## KPuN2 in R-3m, #166
r2SCAN meta-GGA results
mean atoms-in-molecules (AIM) charge on K: 0.78 e
mean atoms-in-molecules (AIM) charge on Pu: 2.10 e
mean atoms-in-molecules (AIM) charge on N: -1.44 e

## Ca2Ir3As4 in Fmmm
r2SCAN meta-GGA results
mean atoms-in-molecules (AIM) charge on Ca: 1.46 e
mean atoms-in-molecules (AIM) charge on Ir: -0.59 e
mean atoms-in-molecules (AIM) charge on As: -0.29 e